DFT results

Task: estimate the r2SCAN+D3(BJ) result for a neutral missing Pt atom (v_Pt) in tetragonal RuPtO4 (No. 109) (24-site supercell, all Δμ = 0 relative to the elemental phases).
Answer: formation energy 3.35 eV

Q: What does HSE give for a neutral Ga-on-In antisite defect (Ga_In) (site 3 of 3) in orthorhombic In3Ga5Sb8 (No. 25) (32-site supercell, all Δμ = 0 relative to the elemental phases) (remark: doubtful: it includes the strain energy of another functional's geometry)?
A: The formation energy is -0.12 eV.

Q: What does PET-MAD-S 1.6 (machine-learned potential) give for a neutral Sn-on-S antisite defect (Sn_S) in orthorhombic RaAg2SnS4 (No. 23) (32-site supercell, all Δμ = 0 relative to the elemental phases)?
A: The formation energy is 3.05 eV.

Task: estimate the HSE result for a neutral C-on-Si antisite defect (C_Si) (site 1 of 2) in trigonal NbTi2Si2C5 (No. 156) (30-site supercell, all Δμ = 0 relative to the elemental phases) (remark: doubtful: it includes the strain energy of another functional's geometry).
Answer: formation energy 4.62 eV

Q: What does r²SCAN give for a neutral missing vanadium atom (Va_V) in tetragonal TiVAl2 (No. 123) (36-site supercell, all Δμ = 0 relative to the elemental phases)?
A: The formation energy is 1.72 eV.

Task: estimate the GGA-PBEsol result for neutral H in an interstitial position (H_i) in tetragonal YbPd2Si2 (No. 139) (25-site supercell, all Δμ = 0 relative to the elemental phases).
Answer: formation energy 0.22 eV

Q: What does PET-MAD-S 1.6 (machine-learned potential) give for a neutral Sb-on-Au antisite defect (Sb_Au) in hexagonal Au2Ga2Sb (No. 194) (30-site supercell, all Δμ = 0 relative to the elemental phases)?
A: The formation energy is 1.20 eV.

Q: What does GAM give for a neutral Nb-on-Ta antisite defect (Nb_Ta) in monoclinic Ta2Nb3C4 (No. 12) (27-site supercell, all Δμ = 0 relative to the elemental phases) (remark: doubtful: it includes the strain energy of another functional's geometry)?
A: The formation energy is -0.03 eV.

Task: estimate the r²SCAN result for a neutral Ge vacancy (site 8 of 8) in Sn3SiGe4 (Cm) (48-atom cell, from the pure elements) (remark: doubtful: a label or description may not fit the structure that was computed).
Answer: formation energy 2.02 eV

Q: What does BEEF-vdW give for a neutral Cu vacancy in Pd7Cu2 (P-31m) (27-atom cell, Pd-rich) (remark: doubtful: it includes the strain energy of another functional's geometry)?
A: The formation energy is 1.14 eV.

Q: What does r2SCAN+SOC give for a neutral missing W atom (v_W) (6-fold site) in tetragonal W3B2 (No. 127) (W-rich limit, 30-atom supercell)?
A: The formation energy is 1.68 eV.

Q: What does SevenNet-l3i5 (machine-learned potential) give for a neutral C interstitial in SrMg2In9 (P4/mmm) (24-atom cell, from the pure elements) (remark: doubtful: it relaxed to a cell whose proportions differ from the given one's by over 8%)?
A: The formation energy is 2.11 eV.

Task: estimate the r²SCAN result for a neutral missing In atom (v_In) (site 1 of 5) in triclinic In5AlAs2Sb4 (No. 1) (36-site supercell, all Δμ = 0 relative to the elemental phases) (remark: doubtful).
Answer: formation energy 3.31 eV

Q: What does PET-OMAD-S (machine-learned potential) give for a neutral Al-on-Y antisite defect (Al_Y) (4-fold site) in tetragonal Y3Al2 (No. 127) (Al-rich limit, 30-atom supercell) (remark: doubtful: it relaxed to a cell whose proportions differ from the given one's by over 8%)?
A: The formation energy is -0.81 eV.

Task: estimate the r²SCAN result for neutral N in an interstitial position (N_i) in orthorhombic HfCrAl4 (No. 51) (24-site supercell, all Δμ = 0 relative to the elemental phases) (remark: doubtful).
Answer: formation energy -1.19 eV

Task: estimate the PBEsol+D3 result for a neutral missing Cs atom (v_Cs) in orthorhombic CsKCdSn (No. 38) (32-site supercell, all Δμ = 0 relative to the elemental phases) (remark: doubtful: it includes the strain energy of another functional's geometry).
Answer: formation energy 1.97 eV

Q: What does PET-OMat-S (machine-learned potential) give for a neutral Ga-on-Cu antisite defect (Ga_Cu) (next to 3 Ca, 3 Cu and 4 Ga) in triclinic Ca3Cu8Ga3 (No. 2) (28-site supercell, all Δμ = 0 relative to the elemental phases)?
A: The formation energy is -0.13 eV.

Task: estimate the BEEF-vdW result for a neutral missing S atom (v_S) (next to 2 Hf and 1 Zr) in triclinic Hf2Zr2SnS10 (No. 2) (30-site supercell, all Δμ = 0 relative to the elemental phases) (remark: doubtful: it includes the strain energy of another functional's geometry).
Answer: formation energy 2.92 eV

Q: What does r²SCAN give for a neutral missing Nb atom (Va_Nb) in tetragonal NbVFe2 (No. 123) (32-site supercell, all Δμ = 0 relative to the elemental phases) (remark: doubtful)?
A: The formation energy is 2.97 eV.

Task: estimate the LDA result for a neutral Mg vacancy (next to 2 In and 10 Mg) in Mg8In (I4/mmm) (27-atom cell, Mg-rich) (remark: doubtful: it includes the strain energy of another functional's geometry).
Answer: formation energy 0.92 eV

Q: What does r²SCAN give for a neutral missing N atom (v_N) (next to 5 Hf and 1 Ti) in orthorhombic Hf3TiN4 (No. 65) (32-site supercell, all Δμ = 0 relative to the elemental phases) (remark: doubtful)?
A: The formation energy is 3.58 eV.

Task: estimate the MACE-MPA-0 (machine-learned potential) result for a neutral missing O atom (v_O) (site 2 of 2) in tetragonal IrAl2O6 (No. 136) (36-site supercell, all Δμ = 0 relative to the elemental phases).
Answer: formation energy 2.16 eV

Task: estimate the HSE result for a neutral missing Nb atom (Va_Nb) (site 2 of 3) in monoclinic Nb3WV2C6 (No. 6) (24-site supercell, all Δμ = 0 relative to the elemental phases) (remark: doubtful: it includes the strain energy of another functional's geometry).
Answer: formation energy 4.53 eV

Task: estimate the GGA-PBEsol result for a neutral missing Cs atom (v_Cs) (4-fold site) in tetragonal Cs3OsO4 (No. 139) (32-site supercell, all Δμ = 0 relative to the elemental phases).
Answer: formation energy 1.24 eV

Task: estimate the PET-OMat-S (machine-learned potential) result for neutral B in an interstitial position (B_i) in monoclinic Y6BiSe5 (No. 12) (36-site supercell, all Δμ = 0 relative to the elemental phases).
Answer: formation energy 2.60 eV

Task: estimate the MACE-MPA-0 (machine-learned potential) result for a neutral Se vacancy (site 5 of 8) in TaTi2SnSe8 (P3m1) (36-atom cell, from the pure elements) (remark: doubtful: it includes the strain energy of another functional's geometry).
Answer: formation energy 2.37 eV

Task: estimate the GGA-PBEsol result for a neutral missing Sc atom (v_Sc) (site 1 of 3) in tetragonal Y3Sc4InN8 (No. 115) (32-site supercell, all Δμ = 0 relative to the elemental phases) (remark: doubtful).
Answer: formation energy 9.20 eV

Q: What does PET-MAD-S 1.6 (machine-learned potential) give for a neutral missing N atom (v_N) (site 2 of 4) in monoclinic Sc5In3N8 (No. 10) (32-site supercell, all Δμ = 0 relative to the elemental phases)?
A: The formation energy is 2.43 eV.

Q: What does AM05 give for a neutral Zn-on-Cd antisite defect (Zn_Cd) (site 1 of 3) in rhombohedral Cd3Zn4O7 (No. 160) (42-site supercell, all Δμ = 0 relative to the elemental phases) (remark: doubtful: it includes the strain energy of another functional's geometry)?
A: The formation energy is -1.11 eV.

Q: What does GGA-PBEsol give for a neutral Pb-on-Te antisite defect (Pb_Te) in rhombohedral Pb4S2SeTe (No. 166) (32-site supercell, all Δμ = 0 relative to the elemental phases)?
A: The formation energy is 2.31 eV.

Q: What does HSE give for neutral H in an interstitial position (H_i) in orthorhombic BaSrAl4O8 (No. 44) (28-site supercell, all Δμ = 0 relative to the elemental phases) (remark: doubtful: it includes the strain energy of another functional's geometry)?
A: The formation energy is 2.94 eV.

Task: estimate the LDA result for a neutral missing Y atom (v_Y) in tetragonal YRhAu2 (No. 123) (32-site supercell, all Δμ = 0 relative to the elemental phases) (remark: doubtful: it includes the strain energy of another functional's geometry).
Answer: formation energy 5.38 eV